{"formula": "Li₄Zr₃S₈", "sg": "R-3m", "xc": "r²SCAN", "energy of formation [eV/atom]": -1.68}
{"formula": "TaNi₁₅Sb₄", "sg": "P4/mmm", "xc": "r²SCAN", "energy of formation [eV/atom]": -0.13}
{"formula": "α-niobium hemicarbide", "sg": "Pnma", "xc": "r²SCAN", "energy of formation [eV/atom]": -0.59, "experiment": "Nb2C (Mo2C type, hexagonal, P63/mmc): formation enthalpy = -190 kJ/mol, or -0.6564 eV/atom (298 K)"}
{"formula": "cadmium pyroborate (Cd₂B₂O₅)", "sg": "P-1", "xc": "r²SCAN", "energy of formation [eV/atom]": -2.06}
{"formula": "cubic perovskite BaNbO₃", "xc": "r²SCAN", "energy of formation [eV/atom]": -3.12}
{"formula": "Cu₂MgO₄", "sg": "I4₁/amd", "xc": "r2SCAN+U", "energy of formation [eV/atom]": -1.23}
{"formula": "Tl2S", "sg": "R-3m", "case": "no spin", "xc": "r2SCAN+rVV10", "energy of formation [eV/atom]": -0.41, "experiment": "Tl2S (R-3): formation enthalpy = -97.1 kJ/mol (298 K)"}
{"formula": "Ba₂TaN₃", "sg": "C2/c", "xc": "r2SCAN+rVV10", "energy of formation [eV/atom]": -1.37}
{"formula": "Mg₂CdTeSe₂", "sg": "Cmc2₁", "xc": "r2SCAN+rVV10", "energy of formation [eV/atom]": -1.10}
{"formula": "MgCdSe₂", "sg": "I-42d", "xc": "r2SCAN+rVV10", "energy of formation [eV/atom]": -1.09}
{"formula": "Ti₃Ge", "sg": "P4₂/n", "xc": "r²SCAN", "energy of formation [eV/atom]": -0.50}
{"formula": "Ti₂₄Al₈C₃₂O", "sg": "Cm", "case": "NM calculation", "xc": "r²SCAN", "energy of formation [eV/atom]": -0.65}
{"formula": "LiAg₇Al₈O₁₆", "sg": "P1", "xc": "r2SCANh", "energy of formation [eV/atom]": -2.22}
{"formula": "Mg3Ga2Ge3", "sg": "Pnma", "xc": "r²SCAN", "energy of formation [eV/atom]": -0.10}
{"formula": "ThFe2Si2", "sg": "I4/mmm", "case": "no spin", "xc": "r²SCAN", "energy of formation [eV/atom]": -0.51}
{"formula": "Ru₂Pt₃", "sg": "R-3m", "xc": "r²SCAN", "energy of formation [eV/atom]": -0.01}
{"formula": "downeyite (selenious anhydride)", "xc": "HSE06+D3", "energy of formation [eV/atom]": -0.66, "experiment": "formation enthalpy = -236.1 kJ/mol (298 K)"}
{"formula": "potassium tellurate(IV) (K₂TeO₃)", "sg": "P-3", "xc": "r²SCAN", "energy of formation [eV/atom]": -1.64}
{"formula": "Nb2PdTe6", "sg": "C2/m", "xc": "r2SCAN+rVV10", "energy of formation [eV/atom]": -0.45}
{"formula": "LaGe3", "sg": "Cmcm", "xc": "r²SCAN", "energy of formation [eV/atom]": -0.49}
{"formula": "Ti₃AsNH", "sg": "Cmcm", "xc": "r²SCAN", "energy of formation [eV/atom]": -1.22}
{"formula": "LaZrSbO6", "sg": "P312", "xc": "HSE06", "energy of formation [eV/atom]": -2.78}
{"formula": "Ta3Sb5O15", "sg": "Pnc2", "xc": "r2SCAN+rVV10", "energy of formation [eV/atom]": -2.18}
{"formula": "BaCo2Ge2", "sg": "I4/mmm", "xc": "r²SCAN", "energy of formation [eV/atom]": -0.33}
{"formula": "Cu2HgSiSeS3", "sg": "Pmn21", "xc": "r2SCAN+rVV10", "energy of formation [eV/atom]": -0.45}
{"formula": "PbVO(P₂O₇)", "sg": "P2₁2₁2₁", "xc": "r2SCAN+U", "energy of formation [eV/atom]": -2.38}
{"formula": "MgRhZn₂", "sg": "Fm-3m", "xc": "r²SCAN", "energy of formation [eV/atom]": -0.35}
{"formula": "BiCu8In7Se8S8", "sg": "C2", "xc": "r2SCANh", "energy of formation [eV/atom]": -0.59}
{"formula": "LiSbS", "sg": "P4/nmm", "xc": "r2SCAN+rVV10", "energy of formation [eV/atom]": -0.82}
{"formula": "Cu₁₆Cd₇CoO₃₂", "sg": "C2", "xc": "r2SCAN+U", "energy of formation [eV/atom]": -0.83}
{"formula": "Mg₂Hg₂Te₃Se", "sg": "C2", "xc": "r2SCAN+rVV10", "energy of formation [eV/atom]": -0.64}
{"formula": "Cu2In2TeS3", "sg": "C2", "xc": "r2SCAN+rVV10", "energy of formation [eV/atom]": -0.54}